DFT results

When Ir₂TiW (P4/mmm) is calculated with PBEsol, the bulk modulus is 296 GPa.
When In₂PSb (R3m) is calculated with PET-OMAD-S (machine-learned potential), the bulk modulus is 50 GPa.
When Br₄Cl₂Cs₂Sn (I4/mmm) is calculated with PET-OMat-S (machine-learned potential), the bulk modulus is 8 GPa.
We ran SevenNet-l3i5 (machine-learned potential) on GeSiW (I4mm) and found that its bulk modulus is 216 GPa.
When AlB2-type B₂Ti is calculated with PBEsol, the bulk modulus is 266 GPa. Measurements on it find a bulk modulus of 237 GPa.
When half-Heusler HfNiSn is calculated with PBEsol, the bulk modulus is 141 GPa.
When LiTlGe (F-43m) is calculated with vdW-DF-cx, the bulk modulus is 39 GPa.
When zinc-blende InP (+0.75% biaxial strain in the (111) plane) is calculated with PBEsol, the bulk modulus is 63 GPa. Measurements on unstrained InP (cubic, F-43m) find a bulk modulus of 71 GPa.